Compound & Symmetry & System & Method & Remark & Result \\
\hline
InGa$_3$P$_2$Sb$_2$ & Fmm2 & - & PBEsol & doubtful & G$_{Hill}$ 33.60 GPa; aggregate Young's modulus Y (VRH) 85.12 GPa; polycrystalline Poisson's ratio ν (Hill average) 0.267; estimated Vickers hardness (empirical correlation) 5.074 GPa; v$_L$ (polycrystal) 4.532 km s⁻¹; shear sound speed (polycrystalline) 2.556 km s⁻¹ \\
TaMoS$_4$ & P$\bar{6}$m2 & arsenic on the sulfur site (next to 3 Ta), 25% As doping, -1.2% biaxial strain in the (0001) plane & LDA & doubtful & DOS near E$_F$ (about ±0.4 eV) 0.325 states/eV per atom \\
Ba4TeSe3 & Pm-3m & - & PBEsol & - & K$_0$ 37 GPa \\
Hf$_3$ZrO$_8$ & P2$_1$ & - & PBEsol & - & orientationally averaged effective hole mass (harmonic average) 3.663 m₀; mixing energy relative to HfO$_2$ and ZrO$_2$ in the Pbca structure 0.683 meV/atom \\
Pd6Si2Ge & P-6 & - & RPBE & doubtful: it includes the strain energy of another functional's geometry & mixing energy relative to Pd$_2$Ge and Pd$_2$Si in the P$\bar{6}$2m structure -16.60 meV/atom \\
Fe$_4$TeS$_7$ & R3 & - & PET-OMat-S (machine-learned potential) & - & average volume per atom 14 Å³/atom \\
W$_6$MoN$_7$ & P$\bar{6}$m2 & chlorine on the nitrogen site (site 2 of 4), x_Cl = 4.76% & PBE & - & DOS near E$_F$ (about ±0.4 eV) 0.500 states/eV per atom \\
GaAl2As2P & Cm & - & PBE & - & calculated lowest direct band-gap energy E$_{dir}$ 1.589 eV \\